r2SCAN+rVV10 run on Au3Ag4In5 [Cm], -2.25% biaxial strain in the (010) plane finished: density of states within about 0.4 eV of the Fermi level = 0.277 states/eV per atom
optB88-vdW run on Mo4AlC3 [P63/mmc] finished: density of states within about 0.4 eV of the Fermi level = 0.664 states/eV per atom
DFT-PBEsol run on Ti2NbVO8 [Pmmm] finished: density of states within about 0.4 eV of the Fermi level = 0.422 states/eV per atom, spin polarisation near the Fermi level = 58.48 %, largest spin moment on one atom = 1.293 μB
DFT-PBE run on MoWN2 [P3m1], +0.5% biaxial strain in the (10-10) plane finished: density of states within about 0.4 eV of the Fermi level = 0.468 states/eV per atom, energy relative to the unstrained cell = 1.177 meV/atom, mean in-plane stress, positive in tension = 3.719 GPa
DFT-PBE run on Nb3TiO8 [Cmmm, No. 65], ε_[010] = -3%, uniaxial finished: density of states within about 0.4 eV of the Fermi level = 0.586 states/eV per atom, energy relative to the unstrained cell = 13.03 meV/atom, uniaxial stress, positive in tension = -11.05 GPa
DFT-r2SCAN run on Nb2RuCo [P4/mmm] finished: density of states within about 0.4 eV of the Fermi level = 0.691 states/eV per atom, largest spin moment on one atom = 1.687 μB
DFT-PBE run on TaNbMo2Co12 [P-6m2], +1% biaxial strain in the (0001) plane, other dimensions held finished: density of states within about 0.4 eV of the Fermi level = 0.948 states/eV per atom, spin polarisation near the Fermi level = -13.04 %, largest spin moment on one atom = 0.478 μB, energy relative to the unstrained cell = 3.695 meV/atom, mean in-plane stress, positive in tension = 5.466 GPa
DFT (LDA) run on thallium gallium ditelluride (TlGaTe2) [I4/mcm, No. 140] finished: density of states within about 0.4 eV of the Fermi level = 0.324 states/eV per atom